## Ta(CH3)F4* dissociation to TaF4* + CH3* on Al3Ta(110)-Al
harmonic transition-state theory on RPBE//rev-vdW-DF2 results
log10 of the forward rate constant in s⁻¹ at 200 °C: 10.5
log10 of the forward rate constant in s⁻¹ at 300 °C: 10.8
log10 of the forward rate constant in s⁻¹ at 400 °C: 11.1
log10 of the reverse reaction rate per site in s⁻¹ at unit coverages and 300 °C: 6.4

## indium zinc oxide (amorphous, 1 In per 1 Zn), In atom (neighbours O at 2.14, 2.15, 2.21, 2.24, 2.28 and 2.31 Å; nearest metal Zn at 3.14 Å; 2.59 Å from the defect) at interstitial H (charge +1; as a hydroxyl; nearest metals Zn at 2.5 Å, In at 2.6 Å, In at 2.6 Å, Zn at 2.6 Å and Zn at 2.9 Å)
LAK ΔSCF on r²SCAN geometries results
remark: not checked against measurements; a learned potential made the glass; includes a lasting rearrangement of the glass; without the cell's charged background, about 0.2 eV higher per unit of positive charge
indium 3d core-level binding energy minus its mean value in the film without defects: 0.43 eV

## amorphous HfO2 with 6.7 OH per nm², reaction O-H* + Ti(NMe2)4 → O-Ti(NMe2)3* + HNMe2 (Ti(NMe2)4 = tetrakis(dimethylamido)titanium), 1.19 nm² cell
r²SCAN+rVV10 results
remark: this method missed its lab check on barriers; one patch of a glass that a learned potential made; other bonds change too
transition-state energy relative to the separated reactants: -1.61 eV

## ligand exchange [NbO(OH)3(H2O)2] + C2H8O7P2 → [NbO(C2H6O7P2)(OH)(H2O)2] + 2 H2O in water, ligand, in any protonation state: 1-hydroxyethane-1,1-diphosphonate
ωB97M-V/SMD//B3LYP-D4 with no outer waters results
remark: not checked against measurements, and ωB97M-V/SMD's mean absolute error on binding constants is 8.1 log units
log_10 K (25 °C): 13.8
Δ_rG° at 25 °C: -78.9 kJ mol⁻¹

## amorphous mixed oxide of indium, gallium and zinc in the atomic proportions 1:3:6, nearest metal to an H on metal at an O vacancy holding one H (charge +1)
LAK on r²SCAN geometries results
remark: such values missed their lab check; a learned potential made the glass; some sites include a lasting rearrangement of the glass
magnitude of the ⁷¹Ga quadrupole coupling constant C_Q, averaged over 8 sites where the metal is Ga: 17.0 MHz
minimum magnitude of C_Q(⁷¹Ga) over 8 such Ga sites: 7.7 MHz
max abs(C_Q) of ⁷¹Ga for 8 sites with Ga as that atom: 27.9 MHz
std. dev. (1σ) of abs(C_Q) for ⁷¹Ga over 8 sites where the atom is Ga: 7.9 MHz

## gaseous TeH(SH), name: hydrido(sulfanyl)tellurium
CCSD(T)//ωB97X-D3(BJ) results
remark: not checked against measurements
ionization energy without geometry relaxation: 8.89 eV
IE_ad: 8.44 eV
vertical EA: 0.08 eV
EA (adiabatic): 1.03 eV
anion VDE: 1.81 eV

## amorphous mixed oxide of indium, gallium and zinc in the atomic proportions 1:1:4, O atom (bonded to 1 In, 1 Ga and 1 Zn; 2.79 Å from the defect) at an O vacancy holding one H (charge +1; as H on metal; the missing O was bonded to 1 Ga and 2 Zn; nearest metals Zn at 1.9 Å, Ga at 1.9 Å, Zn at 2.3 Å, Zn at 3.5 Å and In at 3.6 Å)
r²SCAN results
remark: such values missed their lab check; a learned potential made the glass
C_Q(¹⁷O): 5.18 MHz
EFG asymmetry parameter η: 0.60

## gas-phase dissociation AlF3(OMe2) → AlF2(OMe2) + F
B2GP-PLYP-D3(BJ)//ωB97X-D3(BJ) results
remark: not checked against measurements
BDE at 0 K: 7.10 eV

## wurtzite Al0.83Sc0.17N with 16.7% Ga on the cation sublattice, stress-free, one quasi-random Al32Sc8Ga8N48 cell
r²SCAN+rVV10 results
longitudinal bulk acoustic wave velocity along the c axis, open circuit: 9.30 km s⁻¹

## InGaZnO4 in the amorphous state, O atom (bonded to 2 In, 1 Ga and 1 Zn; 3.45 Å from the defect) at an O vacancy (charge +2; the missing O was bonded to 2 In and 1 Zn; nearest metals In at 2.0 Å, In at 2.1 Å, Zn at 2.8 Å, Zn at 3.5 Å and Ga at 3.6 Å)
LAK on r²SCAN geometries results
remark: such values missed their lab check; a learned potential made the glass; includes a lasting rearrangement of the glass
C_Q(¹⁷O): 2.84 MHz

## dried amorphous SiO2, with strained, exposed Si and 1.4 free OH per nm², S atom (bonded to H and C, and to Si of the surface) of intact adsorbed EtSH, coverage 0.69 per nm²
HSE06 ΔSCF on r²SCAN+rVV10 geometries results
remark: its lab check passed, but had no case like this; one small patch, and a learned potential made the glass; the surface is metastable, as it has a lower form; at best metastable, as a reacted form is lower
S 2p3/2 BE (vs. E_vac of the adsorbate-free surface, one-point calibration to experiment): 170.97 eV

## gaseous SnH3(NHMe), name: trihydrido(methylamido)tin
r²SCAN-D4//ωB97X-D3(BJ) results
remark: not checked against measurements; the ion is at best metastable
EA (adiabatic): -0.07 eV
anion VDE: 1.10 eV

## anatase TiO2 with 1 Sn for Ti in 8 formula units, (101) film at 0% biaxial strain, space group P-42m
r²SCAN+rVV10 results
remark: not checked against measurements
deformation energy vs. the unstressed lattice: 0.0 meV per formula unit
mean in-plane stress (positive for tension): 0.0 GPa

## gas-phase dissociative ionization e⁻ + TiCl3(OEt) → TiCl2(OEt)⁺ + Cl + 2 e⁻
r²SCAN-D4//ωB97X-D3(BJ) results
remark: not checked against measurements
0 K thermochemical threshold energy: 12.04 eV

## amorphous mixed oxide of indium, gallium and zinc in the atomic proportions 1:3:2, O atom (bonded to 2 Ga and 1 Zn at 1.84 to 1.97 Å) (the higher in coupling of 2 such), defect-free, quenched sample 3
LAK on r²SCAN geometries results
remark: such values missed their lab check; a learned potential made the glass
C_Q(¹⁷O): 4.25 MHz

## isolated neutral Fe–Co diatomic system, lowest electronic state found, relative to the separate atoms
scalar-relativistic CCSD(T) results
remark: not checked against measurements
interatomic potential at 0.6 Å: 575.3 eV
interatomic potential at 0.7 Å: 313.8 eV
interatomic potential at 0.9 Å: 104.5 eV
interatomic potential at 1 Å: 60.21 eV
interatomic potential at 1.1 Å: 34.61 eV
interatomic potential at 1.2 Å: 20.11 eV